First-principles data

With B2GP-PLYP-D3(BJ)//ωB97X-D3(BJ), we obtain for the gas-phase bond fission of HfCl₃Br yielding HfCl₃ + Br (remark: not checked against measurements) a BDE at 0 K of 4.61 eV.

With r2SCAN+rVV10, we obtain for the reaction Mo(MeCp)(CO)2(NO) → Mo(MeCp)(CO)2* + NO* (Mo(MeCp)(CO)2(NO) = dicarbonyl(methylcyclopentadienyl)(nitrosyl)molybdenum) on clean (111) surface of platinum (1.07 nm² surface unit cell) (remark: not checked against measurements; its electronic state is in doubt) a ΔE_r for forming the adsorbed products from the non-interacting reactants of -3.81 eV.

With hybrid DFT (HSE06), we obtain for the F_O-Hᵢ complex in rhombohedral perovskite AlLaO₃ (most stable geometry for each charge state) (remark: rough, as the host's stress is far from linear; not checked against measurements) a lowest eigenvalue of the elastic dipole tensor in charge state 0 (positive for lattice expansion) of -1.0 eV, a second-largest principal component of the elastic dipole tensor for charge state 0 (positive if the defect expands the lattice) of 8.9 eV and a largest principal value of the elastic dipole tensor in charge state 0 (positive for lattice expansion) of 25.6 eV.

Calculations on Mn_Ga in GaN (most stable geometry for each charge state) with DD-r2SCAN (remark: not checked against measurements) yield a charge-state transition level (0/−) referenced to the VBM of 1.83 eV, a dε(0/-1)/dP, referenced to the VBM of 19 meV/GPa and a pressure coefficient of E_C − ε(0/-1) of 19 meV/GPa. Experimentally, GaN (P63mc) has a defect level above the valence band of 1.8 eV (for Mn, acceptor ionization energy).

Calculations on the conversion of adsorbed CHC and adsorbed oxygen into adsorbed C2 and adsorbed OH on Ru(101̄5) with RPBE//rev-vdW-DF2 (remark: not checked against measurements) yield an energy change of the surface reaction, each species adsorbed on its own of 0.39 eV.

With hybrid DFT (HSE06), we obtain for interstitial H in amorphous Ga2O3 (mean over 14 sites with 1 Ga around the site) (remark: a learned potential made the glass; probably too shallow; leaves out levels buried in the valence band) an occupied Kohn-Sham level of H relative to the CBM, charge state -1 of -3.04 eV.

With hybrid DFT (HSE06), we obtain for Mo_Si in Si (remark: a charge may not be stable) a maximum stable charge state, q_max of 0.00 e and a lowest thermodynamically stable charge state of -1 e.

With transition-state theory on optB88-vdW//r2SCAN+rVV10, we obtain for the reaction [C2H5O]* + Mo(NtBu)2(NMe2)2 → NMe2* + [C2H5O]Mo(NtBu)2(NMe2) (Mo(NtBu)2(NMe2)2 = bis(tert-butylimido)bis(dimethylamido)molybdenum) at a full inhibitor layer of ethanol (bound by EtOH → C2H5O* + ½ H2; 6.7 per nm²), less one molecule per cell, on clean TiN(100) surface (1.78 nm² supercell, gas pressure 10 Pa) (remark: not checked against measurements; from a constrained structure, not a true saddle; with estimated vibrations) a log10 of the net turnover frequency in s⁻¹ at 150 °C, neglecting competing reactions of -29.6, a log10 of the net turnover frequency in s⁻¹ at 250 °C, neglecting competing reactions of -25.3 and a log10 of the net turnover frequency in s⁻¹ at 350 °C, neglecting competing reactions of -22.4.